DFT results

(010)-oriented VNbO₄ surface [Cmm2, orthorhombic], d_slab = 10.0 Å
functional: BEEF-vdW
density of states N(E) averaged over approximately E_F ± 0.2 eV: 0.440 states/eV per atom
spin polarisation of the electronic states near the Fermi level: 92.67 %
maximum local spin moment: 1.635 μB

TaNb₆ [I4/mmm, tetragonal]
functional: HISS
density of states N(E) averaged over approximately E_F ± 0.2 eV: 1.205 states/eV per atom

LaPdBi2, (101) film, about 8 Å thick (on the ordered crystal's own axes), with Pb for the outermost Bi
functional: hybrid DFT (HSE06)
density of states N(E) averaged over approximately E_F ± 0.2 eV: 0.263 states/eV per atom

CuIn₄ [P4/nbm, tetragonal]
functional: hybrid DFT (HSE06)
density of states N(E) averaged over approximately E_F ± 0.2 eV: 0.354 states/eV per atom

Ru₄CuAl₅, thin film exposing the (110) face, approximately 9 Å thick, {310} in cubic notation, with platinum replacing the outermost ruthenium
functional: DFT-LDA
density of states N(E) averaged over approximately E_F ± 0.2 eV: 0.477 states/eV per atom

(010)-oriented ScRh₆Ga₅ surface [Cmmm, orthorhombic], d_slab = 19.2 Å
functional: HISS
density of states N(E) averaged over approximately E_F ± 0.2 eV: 0.222 states/eV per atom

WMoCr [P3m1], (11-20) surface, 8.6 Å film
functional: TASK
density of states N(E) averaged over approximately E_F ± 0.2 eV: 0.832 states/eV per atom

InAlTe3 [R3m]
functional: vdW-DF3-opt1
density of states N(E) averaged over approximately E_F ± 0.2 eV: 0.268 states/eV per atom

CuZnBi [Cmcm]
functional: DFT-LDA
density of states N(E) averaged over approximately E_F ± 0.2 eV: 0.284 states/eV per atom

(11-20)-oriented Ba₂PdGe surface [R3m, rhombohedral], d_slab = 6.7 Å
functional: DFT (r2SCAN)
density of states N(E) averaged over approximately E_F ± 0.2 eV: 1.033 states/eV per atom

(11-20)-oriented MgZnGa surface [P-6m2, hexagonal], d_slab = 8.7 Å
functional: DFT (PBEsol)
remark: doubtful
density of states N(E) averaged over approximately E_F ± 0.2 eV: 0.435 states/eV per atom

Ti2IrRh [Cmcm], (001) surface, 4.3 Å film
functional: hybrid DFT (HSE06)
density of states N(E) averaged over approximately E_F ± 0.2 eV: 0.576 states/eV per atom